First-principles data

Within PET-OMat-S (machine-learned potential), CrMoSi₂ [P2₁] is found to have an energy of formation of -0.29 eV per atom.

Within PBEsol, the (100) surface of Li2CaGeO4 [I-42m] (5.1 Å film) is found to have a surface energy of 0.97 J/m².

Si2GeSn [P3m1] was studied in r2SCAN, where its energy of formation equals 0.14 eV per atom.

AgAu₂Zr₅Hf [Fmm2] was studied in SevenNet-0 (machine-learned potential), where its lowest optical phonon at the zone centre (negative if imaginary) equals 42.45 cm⁻¹.

An atomically thin sheet of ordered Sb₂S₀.₅SeTe₁.₅ [Cm] (1 layer) was studied in HSE06@PBE (remark: doubtful), where its ionization potential equals 5.04 eV.

Within PBE, a (1 1 0)-oriented cubic LaH₃ surface (11.8 Å film) is found to have an ionization potential of 2.70 eV.

AlTaB₄ [Pmmm] was studied in PBE, where its density of states within about 0.4 eV of the Fermi level equals 0.197 states/eV per atom.

Within PBE, a nitrogen-for-oxygen substitution (next to 2 Ti) in Ti₂TaBa₃O₉ [P3̄m1] (1 in 18) is found to have a substitution energy of 3.17 eV.

Within rev-vdW-DF2, a bismuth-for-tellurium substitution (next to 3 Nb) in WNbTe₄ [P6̄m2] (1 in 16) is found to have a lattice constant a of 3.559 Å, a lattice constant c of 14.23 Å, a mean distance from the doped site to its 3 nearest neighbours of 3.007 Å and a change in volume per atom of 0.072 %.

Within PBE, a (0 0 1)-oriented rock salt TiN surface [Fm3̄m] (10.5 Å film) is found to have a work function of 2.87 eV. When TiN (Fm-3m) is measured, the work function is 3.74 eV (approximate value).

Within PBEsol, Al₃Ga₂InAs₄P₂ [P1] is found to have a mean distance from P to its 4 nearest neighbours of 2.420 Å.

Within PBEsol, Ge₃Si₁₂P [P1] (far pair) (remark: doubtful) is found to have an interaction energy of the pair (negative for attraction) of -0.006 eV.

Within PBE, a (0 0 1)-oriented eta-Sn₄Au surface [Ccce] (6.6 Å film) is found to have a surface energy of 0.40 J/m².

a (1 0 0)-oriented MnKP surface [P4/nmm] (3.8 Å film) was studied in PBE (remark: not the ground state), where its density of states within about 0.2 eV of the Fermi level equals 0.569 states/eV per atom, its spin polarisation near the Fermi level equals -25.34 % and its largest spin moment on one atom equals 2.990 μB.

a (112̄0)-oriented TiSiC₂ surface [P3m1] (8.1 Å film) was studied in HSE06, where its computed band gap equals 1.83 eV.

The neutral bromine self-interstitial in KO₃Br [R3m] (45-atom cell) was studied in PBE, where its largest shift of a host atom equals 1.312 Å.